First-principles data

HSE06 on r2SCAN geometries gives an O atom (bonded to 1 In, 2 Ga and 1 Zn; 3.96 Å from the defect) at interstitial H (charge -1; as H on metal; nearest metals Ga at 1.9 Å, In at 1.9 Å, Ga at 3.2 Å, Ga at 3.2 Å and Ga at 3.4 Å) in amorphous InGaZnO4 (remark: such values missed their lab check; a learned potential made the glass; usually not the lowest form at this charge; includes a lasting rearrangement of the glass) a NQCC C_Q for ¹⁷O of -2.53 MHz.